DFT results

Calculations on cubic WO3 (-2% uniaxial strain along [110]) with GGA-PBE yield a density of 6.913 g/cm³, a mean distance to the nearest neighbour of 1.909 Å, a shortest distance from O to its first shell of neighbours of 1.907 Å, a longest distance from O to its first shell of neighbours of 1.915 Å and a mean transverse strain of 0.678 %. When unstrained WO3 (P21/c) is measured, the density is 7.16 g/cm³ (specific gravity).

With r²SCAN+D3(BJ), we obtain for GeGa2Te4 (space group R-3m) a density of 6.308 g/cm³, a mean distance to the nearest neighbour of 2.742 Å, a lattice constant a of 3.936 Å, a lattice constant c of 42.53 Å and a mean distance from the Ga site to its 3 nearest neighbours of 2.681 Å.

With GGA-PBEsol, we obtain for VTa2NbS8 (space group Pmmm) a density of 5.526 g/cm³, a mean distance to the nearest neighbour of 2.378 Å, a lattice constant a of 3.279 Å, a lattice constant b of 8.331 Å, a lattice constant c of 8.384 Å and a mean distance from the S site to its 3 nearest neighbours of 2.404 Å.

With GGA-PBE, we obtain for HfZrCuP (space group P21/m) a density of 8.936 g/cm³, a mean distance to the nearest neighbour of 2.522 Å, a lattice constant a of 5.276 Å, a lattice constant b of 3.640 Å, a lattice constant c of 7.516 Å and a β of the conventional cell of 110.3 °.